Simulation summary

Na2O6TaW in R-3; DFT (PBEsol); phonon-limited resistivity at 300 K along the best direction, with spin-orbit coupling: 12.46 μΩ cm; ratio of the highest to the lowest resistivity by direction, with spin-orbit coupling: 1.03; phonon-limited resistivity at 77 K by Ziman's formula, with spin-orbit coupling: 0.85 μΩ cm; rise of the phonon-limited resistivity with temperature at 300 K, with spin-orbit coupling: 0.496 % per K; Drude lifetime of the electrons at 300 K, with spin-orbit coupling: 24.6 fs; plasma energy in PBEsol, with spin-orbit coupling: 3.95 eV
Au5Cs2In8 in P3m1; DFT (PBEsol); phonon-limited resistivity at 300 K along the best direction, with spin-orbit coupling: 23.02 μΩ cm; ratio of the highest to the lowest resistivity by direction, with spin-orbit coupling: 85.15; phonon-limited resistivity at 77 K by Ziman's formula, with spin-orbit coupling: 7.52 μΩ cm; rise of the phonon-limited resistivity with temperature at 300 K, with spin-orbit coupling: 0.342 % per K; Drude lifetime of the electrons at 300 K, with spin-orbit coupling: 11.8 fs; plasma energy in PBEsol, with spin-orbit coupling: 3.48 eV